| Crystal | Symmetry | System | Method | Remark | Result |
|---|---|---|---|---|---|
| the reactant complex of the gas-phase reaction Ru(C2H5)Cp(CO)2 + SiF(OH)(OSiH3)2 → Ru(OSiF(OSiH3)2)Cp(CO)2 + C2H6 | - | singlet; second reactant: a molecular model of a silanol beside a fluoride; surface modeled: silica | PW6B95-D3(BJ)//ωB97X-D3(BJ) | not checked against measurements | enthalpy at 298 K relative to the separated reactants -28.4 kJ/mol |
| the reaction CH3CH2I* → CH3CHI* + H* on Mo(110) precovered with 2.3 acac per nm² | - | 1.75 nm² cell, acac: acetylacetonate | optB88-vdW//rev-vdW-DF2 | the same calculation in rev-vdW-DF2 missed its lab check on clean surfaces' barriers; the layer has a lower arrangement that the search missed | activation barrier from the adsorbed reactant 1.09 eV |
| cubic Sc2O3 | Ia-3 | F on O's site next to N on O's site, in its lowest form at each charge | hybrid DFT (HSE06) | its two charges lie on unlike sites or axes; not checked against measurements | transition level above valence band (+1/0) 1.96 eV; pressure coefficient of the transition level's height above the valence band (+1/0) -1 meV/GPa; pressure coefficient of the transition level's depth below the conduction band (+1/0) 9 meV/GPa |
| alpha-Al2O3 | R-3c | Re on Al's site, net spin 2 μB at charge +2 and 3 μB at charge +1 | HISS + one-dimensional multiphonon theory with HSE06 coupling | depends on where the coupling is taken; such values missed their lab check badly, and real capture can be far faster | direct multiphonon capture cross-section at 300 K (hole capture at charge +1) 2.6e-21 cm² |